Computed values

formula, symmetry, system, method, remark, result
"hydroxylated monoclinic HfO2(-111), with 2.3 terminal OH and 2.3 bridging OH per nm²", -, "F atom (in C5HF6O2; bonded to C; one of 6 alike) of reacted hexafluoroacetylacetone (enol) (split into C5HF6O2 (on Hf) and H (on O)), coverage 0.76 per nm²", PBEsol ΔSCF on r2SCAN+rVV10 geometries, "its lab check passed, but had no case like this; other products may be lower", "core-level F 1s binding energy (from the vacuum level of the adsorbate-free surface, calibrated to one measured line) 693.42 eV"
gas-phase dissociation SeCl(NEtMe) → SeCl + NEtMe, -, -, ωB97M-V//ωB97X-D3(BJ), not checked against measurements, bond dissociation energy at 0 K 2.27 eV
F on O's site in amorphous In-Ga-Zn oxide (In:Ga:Zn = 2:2:1), -, "at an O site originally bonded to Ga at 1.87 Å, Ga at 1.90 Å, In at 2.33 Å, Fermi level at the conduction band minimum, against ½F2 and ½O2", r2SCAN, a learned potential made the glass; not checked against measurements; one site in one model, formation energy (charge +1) -1.05 eV
substitutional N on the O site at the 180° domain wall lying in the (100) plane of tetragonal PbTiO3, -, "biaxially clamped to SrTiO3 along a and b, defect charge state -1, located at (0.5, 0.5, 0) of the paraelectric parent cell, periodic wall area 65 Å² per defect, wall moved without bending", HSE06 on r2SCAN+rVV10 geometries, not checked against measurements; may not be converged with the cell's length, barrier for the same area of wall without the defect 0.402 eV
beta-Ga2O3, "C2/m, monoclinic", "Y substituting for Ga, Ga_oct site, q = 0", HSE06, -, on-site force constant of Y (softest direction) 14.6 eV/Å²; on-site force constant of Y (intermediate direction) 20.5 eV/Å²; on-site force constant of Y (stiffest direction) 24.0 eV/Å²
3R-MoS2, R3m, "As on S's site, on the 3a site with 3 Mo neighbours at a mean 2.40 Å", HSE06, not checked against measurements, highest stable charge 0.00 e; lowest stable charge -1 e
"trisilylamine adsorbed on 4H-SiC(0001), with one H on each top Si atom", -, "adsorbed as the whole molecule, 1.02 per square nanometre", ωB97M-V//r2SCAN+rVV10, not checked against measurements, adsorption energy (negative if bound) -0.47 eV
O vacancy with 2 added F atoms near the amorphous HfO2/amorphous SiO2 interface, -, "within non-crystalline HfO2, 1.2 Å from interface no. 1", r2SCAN, one site in one model; includes a wider rearrangement of the stack; not checked against measurements, binding energy (positive if bound) relative to 2 separate atoms of interstitial F 4.7 Å into the amorphous HfO2 (Fermi level at the CBM of amorphous HfO2) -0.25 eV
alpha-Al2O3, -, "F substituting for O, 0 charge state, S = 1/2, symmetry close to C2", r2SCAN on HSE06 geometries, this charge is never the stable one, net spin on all the Al atoms 0.50 electrons; net spin on all the F atoms 0.16 electrons; net spin on all the O atoms 0.34 electrons
pristine Mo(110), -, "MoCl5 adsorbed on a full inhibitor layer of acetylacetone (enol) (bound by Hacac → C5H7O2* + ½ H2; 3.3 per nm²), in-plane cell area 1.54 nm², pressure of the gas 10 Pa", transition-state theory on rev-vdW-DF2//r2SCAN+rVV10, "not checked against measurements; each molecule is taken to wait as the bound ion; the adsorbed precursor is ionized, so this holds only at about one per cell; with estimated vibrations", "log10 of the equilibrium fractional coverage by the intact molecule, ignoring reactions (400 °C) -2.8"
amorphous Si3N4 with 4.3 NH2 and 4.3 NH per nm², -, "surface N atom (bonded to 2 H and Si, and to B of the adsorbate; 0.9 Å below the adsorbate-free surface's top heavy atom) beside intact adsorbed BF3, coverage 0.86 per nm²", PBEsol ΔSCF on r2SCAN+rVV10 geometries, "its lab check passed, but had no case like this; one small patch, and a learned potential made the glass; the surface is metastable, as it has a lower form", "core-level N 1s binding energy (from the vacuum level of the adsorbate-free surface, calibrated to one measured line) 404.02 eV; core-level N 1s binding-energy shift (relative to the substrate's own line) 2.85 eV"
orthorhombic BaSi, "Cmcm, orthorhombic", r2SCAN-optimized geometry with lattice parameters c < a < b, LAK + Boltzmann transport with a constant mean free path, the same calculation in r2SCAN missed its lab check; the mean Hall coefficient's sign depends on the scattering that is assumed; so anisotropic that a polycrystal's value can lie far from the mean, ordinary weak-field Hall coefficient at 295 K (negative if electron-like) (field along a) -50.6 ×10⁻¹⁰ m³/C; ordinary weak-field Hall coefficient at 295 K (negative if electron-like) (field along b) 108 ×10⁻¹⁰ m³/C; ordinary weak-field Hall coefficient at 295 K (negative if electron-like) (field along c) -68.7 ×10⁻¹⁰ m³/C; ordinary weak-field Hall coefficient at 295 K (negative if electron-like) (averaged over directions) -3.86 ×10⁻¹⁰ m³/C
pristine Ru(0001), -, "pentakis(dimethylamido)tantalum adsorbed, 1.01 nm² surface unit cell", RPBE//r2SCAN+rVV10, not checked against measurements, molecular adsorption energy (negative if bound) 2.46 eV
tetragonal (P42/nmc) ZrO2 with Y on 12.5% of the cation sites and Mo on 6.25% of the cation sites, -, "stress-free, one quasi-random Zr26Y4Mo2O64 cell", r2SCAN+rVV10, "this method missed its lab check; the tetragonal cell is distorted, and is tetragonal only on average", mean static permittivity (at fixed strain) 34.3; lowest principal static permittivity (at fixed strain) 23.7; middle principal static permittivity (at fixed strain) 36.7; highest principal static permittivity (at fixed strain) 42.5
bare TiN(100) slab, -, "reaction MoF6 → MoF5* + F* at a full inhibitor layer of bis(dimethylamino)dimethylsilane (bound by SiMe2(NMe2)2 → SiC4H12N* + C2H6N*; 1.1 per nm²), in-plane cell area 1.78 nm², pressure of the gas 10 Pa", transition-state theory on optB88-vdW//r2SCAN+rVV10, "not checked against measurements; from a constrained structure, not a true saddle; its electronic state is in doubt; with estimated vibrations", Arrhenius activation energy of the reaction from the adsorbed state (400 °C) 0.65 eV; log10 of the rate constant of the reaction from the adsorbed state in s⁻¹ (400 °C) 8.3; log10 of the reverse rate constant in s⁻¹ (400 °C) -2.8; log10 of the reaction probability per collision (400 °C) 0.0
"amorphous multicomponent oxide with In, Ga and Zn cations in a mole ratio of 5:1:6", -, "Ga atom (with a share of the trapped electrons; neighbours O at 1.81 and 1.87 Å; nearest metal In at 2.80 Å; 2.3 Å from the defect) at an O vacancy holding one H (charge -1; as H on metal; the missing O was bonded to 1 In, 1 Ga and 2 Zn; nearest metals Zn at 2.0 Å, In at 2.1 Å, Zn at 2.3 Å, Ga at 2.4 Å and Zn at 2.9 Å)", HSE06 on r2SCAN geometries, "such values missed their lab check; a learned potential made the glass; it may ionize in a larger cell; metals trap two of the electrons, and in HSE06 such forms are almost never as stable as charge +1", quadrupole coupling C_Q of ⁷¹Ga 51.0 MHz; field-gradient asymmetry η 0.33